Computed values

Task: estimate the r²SCAN result for Cr3Pt (space group Pm-3n).
Answer: site magnetic moment (max.) 2.64 μB, volume magnetization μ0M 0.00 T, magnitude of the spin polarization at the Fermi level 0.0 % and E(lowest non-FM order) − E(FM) -394 meV per magnetic atom